{"compound": "NpIr2Si2", "space_group": "P4/nmm, No. 129", "system": "Zn at the Si position (5-fold site), doped with 25% zinc", "method": "HSE06", "remark": "not the ground state", "density of states within about 0.4 eV of the Fermi level [states/eV per atom]": 0.445, "spin polarisation near the Fermi level [%]": 10.58, "net spin moment of the cell [μB]": 7.821, "largest spin moment on one atom [μB]": 3.771}